formula  symmetry  system  theory  remark  surface energy γ [J m-2]
WAl5 (10-10)  #182  4.2-Å-thick slab  DFT (PBE)  doubtful: it includes the strain energy of another functional's geometry  1.94
HfTi2C3  P-3m1  (10-10) surface, 8.2 Å film  revPBE  doubtful: it includes the strain energy of another functional's geometry  3.95
TiNbSi2  Immm  (010) surface, 6.7 Å film  PET-OMat-S (machine-learned potential)  -  1.10
Sr2NI (11-20)  #166  7.9-Å-thick slab  CHGNet 0.3.0 (machine-learned potential)  -  0.32